Formula & Symmetry & System & Method & Remark & Result \\
\hline
tetragonal Ag2 Nb1 O4 Tl1 & I4̄2m & - & DFT-LDA & - & hole effective mass (harmonic mean over directions) 1.567 mₑ \\
monoclinic C₆H₁₀S₆ & C2 & at 6 GPa & r²SCAN+D4 & - & hole effective mass (harmonic mean over directions) 2.968 mₑ \\
hexagonal La2O3 & P-3m1 & -1% uniaxial strain along [11-20] & WC & - & hole effective mass (harmonic mean over directions) 1.437 mₑ \\
PbSiCl6 & Fm-3m & - & HSE & doubtful & hole effective mass (harmonic mean over directions) 1.633 mₑ \\
tetragonal Ag1 Cr1 Li1 O4 & I4̄ & - & r²SCAN & doubtful & hole effective mass (harmonic mean over directions) 8.115 mₑ \\
C4H6N6O3 & C2/c & +1.2% biaxial strain in the (001) plane & r²SCAN+D3(BJ) & doubtful & hole effective mass (harmonic mean over directions) 6.075 mₑ \\
triclinic C₁₈H₁₂Br₄ & P1̄ & (001) plane strained biaxially by -1.2% & r²SCAN+D3(BJ) & doubtful & hole effective mass (harmonic mean over directions) 0.507 mₑ \\
cubic O2 P1 & Im3̄ & - & DFT-LDA & - & hole effective mass (harmonic mean over directions) 2.977 mₑ \\
cubic strontium tin oxide & - & - & HSE & doubtful & hole effective mass (harmonic mean over directions) 0.996 mₑ \\
rutile SnO2 & P42/mnm & -0.75% biaxial strain in the (100) plane & r²SCAN & - & hole effective mass (harmonic mean over directions) 1.439 mₑ; energy difference ΔE with respect to the unstrained lattice 1.365 meV atom⁻¹; mean in-plane stress (negative in compression) -2.186 GPa \\
NaKIn2O2 & Cm & - & r²SCAN & - & hole effective mass (harmonic mean over directions) 0.800 mₑ \\
tetragonal Cd4 S1 Se1 Te2 & P4̄m2 & - & LMBJ & - & hole effective mass (harmonic mean over directions) 0.369 mₑ \\